Compound	Space group	Method	Remark	Net magnetic moment [μB per atom]
PtTe4	R-3m, #166	r2SCAN+D4	-	0.0
LiAl3GeSb2	Imm2	DFT (r2SCAN)	-	0.0
ScSbO3	R-3	hybrid DFT (HSE06)	-	0.0
Cu3TlSe2	C2/m, #12	r2SCAN+rVV10	-	0.0
Ti2GdRbO6	Cmc21, #36	hybrid DFT (HSE06)	the magnetic order is undecided	0.0
CaGe3Se4	R3, #146	B3LYP	-	0.0
LiBTe2	I-42d, #122	hybrid DFT (HSE06)	-	0.0
Ir4Ge5Te3	P1, #1	r2SCAN+rVV10	-	0.0
BaZnGa	P6/mmm	DFT (r2SCAN)	-	0.0
Ni18Sc6Ge11	Immm, #71	DFT (r2SCAN)	-	0.0
Ge2SiO6	P42/mnm, #136	DFT (r2SCAN)	-	0.0
TiTaW2C4	R-3m	DFT (r2SCAN)	-	0.0
AuHgMgLuS4	P2/m, #10	HSEsol	-	0.0
V2C	P42/mnm	DFT (r2SCAN)	-	0.0
SnPb2O6	P42/mnm, #136	hybrid DFT (HSE06)	-	0.0
AlMo3C3	Pm-3m, #221	DFT (r2SCAN)	-	0.0